Calculated properties

We ran LAK with a full core hole on r²SCAN geometries on an O atom (neighbours Ga at 1.89 Å (which has 5 O), Ga at 1.94 Å (6 O), In at 2.10 Å (6 O)) in amorphous indium gallium zinc oxide with an atomic ratio of In:Ga:Zn = 1:4:1 (pristine structure from quench run 4, 1 eV line broadening, absolute energy scale set by the measured peak of ZnO) (remark: such values missed their lab check; a learned potential made the glass) and found that its O K-edge absorption onset at a cross section of 0.25 Mb is 532.16 eV, its O K-edge XAS intensity-weighted average energy (IWAE, 528–548 eV) is 538.79 eV, its photon energy of the 1st of 3 absorption maxima at the oxygen K edge is 533.9 eV, its position of the 2nd of 3 oxygen K-edge absorption peaks is 539.6 eV and its energy of the 3rd of 3 absorption maxima at the oxygen K edge is 541.8 eV.

We ran r²SCAN+rVV10 on the reaction Zr(PEt3)* + PEt3(g) → Zr(PEt3)2* at a top Zr atom (originally bonded to 6 F; already out on the surface, 6.4 Å from its lattice site) on surface-fluorinated monoclinic ZrO2(-111) (F coverage: 18.0 atoms/nm²) (reconstructed surface, 1.33 nm² cell) (remark: not checked against measurements; a state may be metastable; crowded by its periodic images; the surface has many rebuilt forms, and lower ones may exist; the surface is metastable, as it has a lower form) and found that its ligand-uptake reaction energy is -1.61 eV.

When Ni(CH3C(O)CHC(CH2)O)* → Ni* + CH3C(O)CHC(CH2)O* on the Al-terminated NiAl(100) surface is calculated with harmonic transition-state theory on rev-vdW-DF2 (remark: this method missed its lab check on barriers), the decadic logarithm of the forward rate coefficient in s⁻¹ at 200 °C is 2.5, the decadic logarithm of the forward rate coefficient in s⁻¹ at 300 °C is 4.3, the decadic logarithm of the forward rate coefficient in s⁻¹ at 400 °C is 5.6 and the 300 °C reverse rate constant per site at unit coverages, log10(k/s⁻¹) is 1.2.

When the band of the rock of NH2 bonded to Si (the lower in wavenumber of 2 such; one mode per cell) at the reacting site after the step N-H* + Hf(NMe2)4 → N-Hf(NMe2)3* + HNMe2 on β-Si3N4(10-10) with 4.5 NH2 and 4.5 NH per nm² (1.3 nm² cell) is calculated with rev-vdW-DF2 (remark: such values missed their lab check in r2SCAN+rVV10; the product may have lower forms), the harmonic vibrational wavenumber ν̃ is 830 1/cm.

We ran DD-RSH-CAM on the N_{i} defect in cristobalite-like GeSe2 (space group I-42d) (remark: a lower state may be missing; this method missed its lab check on levels) and found that its ZPL for capture of a valence-band hole (initial charge state -1) is 1.65 eV, its lattice relaxation energy for hole capture by the -1 charge state is 0.92 eV, its avg. phonon energy (h⁺ capture at q = -1) is 26 meV, its classical activation energy for non-radiative capture of a hole by the defect with charge -1 is 0.14 eV, its luminescence peak if a centre of charge -1 captures a hole radiatively is 0.73 eV and its emission FWHM at room temperature for hole capture in charge state -1 is 0.53 eV.

When the reaction Sr(PMe3)* + 2 F* → Sr vacancy + SrF2(PMe3)(g) at a top Sr atom (originally bonded to 7 F) on SrF2 surface with (111) orientation (1.29 nm² surface cell) is calculated with r²SCAN+rVV10 (remark: not checked against measurements), the desorption energy (E_des) of the etch product is 6.55 eV.

When a Hf atom (bonded to 6 O at 1.96 to 2.81 Å and 1 H at 1.99 Å; bonded to the added H; 1.2 Å into the orthorhombic Hf0.5Zr0.5O2 from the interface) at an O vacancy with added 2 H (charge +2; 0.7 Å into the amorphous SiO2 from the interface) in a stack of orthorhombic Hf0.5Zr0.5O2(100) on amorphous SiO2 is calculated with HSE06 (remark: one small model of the interface; the alloy is an ordered stand-in; includes a wider rearrangement of the stack), the ground-state intrinsic atomic orbital (IAO) charge on the hafnium atom is 1.52 e.

We ran a collision-limit estimate on CCSD(T)//PBE0-D3(BJ) on the gas-phase reaction Ti(SiH3)(NMe2)3 → Ti(SiH3)(NMe2)2 + NMe2 (remark: not checked against measurements) and found that its common logarithm of an upper bound on the high-pressure-limit rate constant in s⁻¹ at 200 °C is -20.8.